First-principles data

* low-density a-InGaZnO4 (ρ = 4.75 g/cm³), Ga atom (bonded to 4 O; 3.63 Å from the defect) at an O vacancy (charge +2; the missing O was bonded to 2 In and 1 Ga; nearest metals Ga at 1.7 Å, In at 2.5 Å, In at 2.7 Å, Zn at 3.1 Å and In at 3.4 Å): DFT (r2SCAN) (remark: not checked against measurements; a learned potential made the glass; without the cell's charged background, about 0.2 eV higher per unit of positive charge; with the core hole its sign may differ) initial-state Ga 1s binding-energy shift (relative to its element's mean in the defect-free film) 0.64 eV, initial-state Ga 1s binding-energy shift (relative to the same atom without the defect) 0.27 eV
* a-Ga-Zn-O (cation ratio Ga:Zn = 5:1), Ga atom (bonded to 4 O; 3.49 Å from the defect) at interstitial H (charge +1; as a hydroxyl; nearest metals Zn at 2.4 Å, Ga at 2.6 Å, Ga at 2.6 Å, Zn at 2.8 Å and Zn at 2.8 Å): DFT (r2SCAN) (remark: not checked against measurements; a learned potential made the glass; without the cell's charged background, about 0.2 eV higher per unit of positive charge; with the core hole its sign may differ) initial-state Ga 1s binding-energy shift (relative to its element's mean in the defect-free film) -0.34 eV, initial-state Ga 1s binding-energy shift (relative to the same atom without the defect) 0.04 eV
* amorphous oxide with a metal composition of In:Ga:Zn = 3:2:1, Ga atom (bonded to 4 O; 2.87 Å from the defect) at interstitial H (charge -1; as H on metal; nearest metals Zn at 1.8 Å, In at 1.9 Å, Ga at 2.9 Å, Zn at 3.1 Å and In at 3.1 Å): DFT (r2SCAN) (remark: not checked against measurements; a learned potential made the glass; usually not the lowest form at this charge; without the cell's charged background, about 0.2 eV higher per unit of positive charge; with the core hole its sign may differ) initial-state Ga 1s binding-energy shift (relative to its element's mean in the defect-free film) 0.41 eV, initial-state Ga 1s binding-energy shift (relative to the same atom without the defect) 0.07 eV
* a-Ga-Zn-O (cation ratio Ga:Zn = 1:1), Ga atom (bonded to 4 O; 3.53 Å from the defect) at interstitial H (charge -1; as a hydroxyl; nearest metals Ga at 2.3 Å, Zn at 2.5 Å, Zn at 2.8 Å, Zn at 2.9 Å and Zn at 3.0 Å): DFT (r2SCAN) (remark: not checked against measurements; a learned potential made the glass; metals trap two of the electrons, and in HSE06 such forms are almost never as stable as charge +1; includes a lasting rearrangement of the glass; without the cell's charged background, about 0.2 eV higher per unit of positive charge; with the core hole its sign may differ) initial-state Ga 1s binding-energy shift (relative to its element's mean in the defect-free film) 0.07 eV, initial-state Ga 1s binding-energy shift (relative to the same atom without the defect) 0.16 eV
* amorphous oxide with a metal composition of In:Ga:Zn = 1:3:6, Ga atom (bonded to 4 O; 3.64 Å from the defect) at an O vacancy holding one H (charge -1; as H on metal; the missing O was bonded to 1 Ga and 3 Zn; nearest metals Ga at 1.7 Å, Zn at 2.0 Å, Zn at 2.7 Å, Zn at 3.1 Å and Zn at 3.2 Å): DFT (r2SCAN) (remark: not checked against measurements; a learned potential made the glass; it may ionize in a larger cell; metals trap two of the electrons, and in HSE06 such forms are almost never as stable as charge +1; without the cell's charged background, about 0.2 eV higher per unit of positive charge; with the core hole its sign may differ) initial-state Ga 1s binding-energy shift (relative to its element's mean in the defect-free film) 0.27 eV, initial-state Ga 1s binding-energy shift (relative to the same atom without the defect) 0.10 eV
* Ga2O3 in the amorphous state, Ga atom (neighbours O at 1.90, 1.92, 1.95 and 1.98 Å; H at 1.57 Å; nearest metal Ga at 2.83 Å; 1.57 Å from the defect) at interstitial H (charge -1; as H on metal; nearest metals Ga at 1.6 Å, Ga at 2.3 Å, Ga at 2.6 Å, Ga at 2.7 Å and Ga at 3.1 Å): DFT (r2SCAN) (remark: not checked against measurements; a learned potential made the glass; usually not the lowest form at this charge; includes a lasting rearrangement of the glass; without the cell's charged background, about 0.2 eV higher per unit of positive charge; with the core hole its sign may differ) initial-state Ga 1s binding-energy shift (relative to its element's mean in the defect-free film) -0.28 eV, initial-state Ga 1s binding-energy shift (relative to the same atom without the defect) -0.22 eV
* amorphous oxide with a metal composition of In:Ga:Zn = 1:2:1, Ga atom (with a share of the trapped electrons; neighbours O at 1.86, 1.99, 2.03 and 2.07 Å; nearest metal Ga at 2.61 Å; 1.84 Å from the defect) at an O vacancy (charge 0; the missing O was bonded to 3 Ga; nearest metals Ga at 1.6 Å, Ga at 1.8 Å, Ga at 2.4 Å, Zn at 2.7 Å and Ga at 3.5 Å): DFT (r2SCAN) (remark: not checked against measurements; a learned potential made the glass; with the core hole its sign may differ) initial-state Ga 1s binding-energy shift (relative to its element's mean in the defect-free film) 0.15 eV, initial-state Ga 1s binding-energy shift (relative to the same atom without the defect) 0.35 eV
* amorphous oxide with a metal composition of In:Ga:Zn = 2:3:1, Ga atom (bonded to 4 O; 3.98 Å from the defect) at interstitial H (charge -1; as H on metal; nearest metals Ga at 1.8 Å, In at 2.0 Å, Ga at 2.8 Å, Ga at 3.0 Å and Ga at 3.2 Å): DFT (r2SCAN) (remark: not checked against measurements; a learned potential made the glass; usually not the lowest form at this charge; without the cell's charged background, about 0.2 eV higher per unit of positive charge; with the core hole its sign may differ) initial-state Ga 1s binding-energy shift (relative to its element's mean in the defect-free film) 0.14 eV, initial-state Ga 1s binding-energy shift (relative to the same atom without the defect) -0.35 eV